First-principles data

AM05 predicts that NbWO5 (Pm) (at 12 GPa) has a density of states N(E) averaged over approximately EF ± 0.2 eV of 0.292 states/eV per atom. WC gives W3Mo5 (Cmm2) a density of states N(E) averaged over approximately EF ± 0.2 eV of 0.597 states/eV per atom. PBE predicts that Ti₂C (R-3m) has a density of states N(E) averaged over approximately EF ± 0.2 eV of 0.616 states/eV per atom and a mean Fermi velocity ⟨vF⟩ of 2.930 10⁵ m/s. PBE gives HfZr₂TaN₄ (P4mm) a density of states N(E) averaged over approximately EF ± 0.2 eV of 0.343 states/eV per atom. PBEsol gives RbPbInP₂ (P-4m2) a density of states N(E) averaged over approximately EF ± 0.2 eV of 0.327 states/eV per atom. r2SCAN gives LiMgH₂ (P4/mmm) (at the lattice parameters of LiZnH₂) a density of states N(E) averaged over approximately EF ± 0.2 eV of 0.184 states/eV per atom and a mean Fermi velocity ⟨vF⟩ of 6.977 10⁵ m/s. vdW-DF-cx gives Ni₂InSn (Fm-3m) (+2% biaxial strain in (001), no Poisson relaxation) a density of states N(E) averaged over approximately EF ± 0.2 eV of 0.341 states/eV per atom, a mean Fermi velocity ⟨vF⟩ of 7.668 10⁵ m/s, a ΔE vs. the undeformed cell of 9.793 meV atom⁻¹ and an average in-plane stress (tensile positive) of 4.946 GPa. AM05 gives Co₃Cu₂ (C2/m) (-0.8% biaxial strain parallel to (100)) a density of states N(E) averaged over approximately EF ± 0.2 eV of 1.083 states/eV per atom, a spin polarisation near the Fermi level of -68.22 %, a highest spin magnetic moment among all atomic sites of 1.541 μ_B, a ΔE vs. the undeformed cell of 1.045 meV atom⁻¹ and an average in-plane stress (tensile positive) of -1.938 GPa.